{"compound": "clean (110) surface of tungsten", "system": "O atom (in C5O5W; bonded to C, and to W of the surface) of reacted W(CO)6 (split into C5O5W (on W) and CO (on W)), 0.88 nm⁻² coverage", "method": "PBEsol ΔSCF on r²SCAN+rVV10 geometries", "remark": "its lab check passed, but had no case like this; other products may be lower", "O 1s XPS peak position on a Fermi-referenced binding-energy scale calibrated with one measured line [eV]": 531.03}
{"compound": "an O vacancy in amorphous In-Zn oxide (In:Zn = 1:1)", "system": "162-atom sample no. 6", "method": "HSE06 + transition-state theory with r²SCAN prefactors", "remark": "a learned potential made the glass; not checked against measurements", "log₁₀ D_eff (cm² s⁻¹) at 100 °C, accounting for trapping in charge state 0, with the Fermi level at the conduction-band minimum": -18.6, "log₁₀ D_eff (cm² s⁻¹) at 200 °C, accounting for trapping in charge state 0, with the Fermi level at the conduction-band minimum": -15.2, "log₁₀ D_eff (cm² s⁻¹) at 300 °C, accounting for trapping in charge state 0, with the Fermi level at the conduction-band minimum": -13.0, "log₁₀ D_eff (cm² s⁻¹) at 400 °C, accounting for trapping in charge state 0, with the Fermi level at the conduction-band minimum": -11.5}
{"compound": "fluorinated anatase TiO2(101), with 10.3 F per nm²", "system": "ligand transfer F* + Si(CH3)4 → CH3* + SiF(CH3)3, which hands CH3 to a top Ti atom (originally bonded to 4 O and 2 F), in-plane supercell area: 1.16 nm2", "method": "RPBE//r²SCAN+rVV10", "remark": "not checked against measurements", "adsorption energy before reaction (negative if bound) [eV]": 0.24, "ΔE_rxn (separated reactants → separated products) [eV]": 0.52, "reaction energy to the adsorbed products, referenced to the separated reactants, excluding desorption [eV]": 0.71, "energy of the desorbed gaseous product relative to its adsorbed state [eV]": -0.19}
{"compound": "an O vacancy in amorphous In-Ga-Zn oxide (In:Ga:Zn = 2:1:3)", "system": "162-atom sample no. 3", "method": "DD-PBE0 + transition-state theory with r²SCAN prefactors", "remark": "a learned potential made the glass; not checked against measurements; a lower path may be missing", "log10 of the defect diffusivity in cm²/s, charge +2, 100 °C": -19.9, "log10 of the defect diffusivity in cm²/s, charge +2, 200 °C": -15.9, "log10 of the defect diffusivity in cm²/s, charge +2, 300 °C": -13.3, "log10 of the defect diffusivity in cm²/s, charge +2, 400 °C": -11.4}